Simulation summary

monoclinic Au2CuAgGe8P8 [No. 3] | r2SCAN (remark: doubtful: the cell and its end members may not have kept one structure) | enthalpy of mixing ΔH_mix from the P2/c end members AuAgGe4P4 and AuCuGe4P4 1.250 meV/atom